Computed values

[PBEsol+D3(BJ)] MgBeSn2P2As2 [P1, triclinic]: theoretical bandgap energy = 0.8 eV
[HSE06] AgGaSe2O8 [C2/m], on the lattice of AgInSe2O8: theoretical bandgap energy = 3.0 eV
[PBEsol] MgZnSSe [R3m, rhombohedral], (10-10)-plane biaxial strain: -2.4%, cell clamped out of plane: theoretical bandgap energy = 2.0 eV
[BLYP] Cs2BaSrBi2 [P-4m2, tetragonal]: theoretical bandgap energy = 0.6 eV
[TPSSh] GeSi2 [C2/m, monoclinic]: theoretical bandgap energy = 1.1 eV
[RS-DDH] Al3SiCN3 [Pm]: theoretical bandgap energy = 5.1 eV
[HISS] WC-type NbN [P-6m2]: theoretical bandgap energy = 0.0 eV; vs experiment: NbN (δ, cubic, Fm-3m): band gap = 0 eV (a metal, no gap)
[HISS] KNaBa2Br6 [R3], -0.75% biaxial strain in the (0001) plane: theoretical bandgap energy = 6.2 eV
[r²SCAN] BaNi3Ag2 [P6/mmm, hexagonal], keeping the BaPt3Ag2 lattice: theoretical bandgap energy = 0.0 eV
[HSEsol] AgPdCuSn [I-4m2, tetragonal]: theoretical bandgap energy = 0.0 eV
[HSE06] AgScSnS4 [Imma, orthorhombic]: theoretical bandgap energy = 0.9 eV
[HSE06] GdCuO2 [P63/mmc, hexagonal], biaxial ε∥ = -1%, (0001) plane: theoretical bandgap energy = 3.9 eV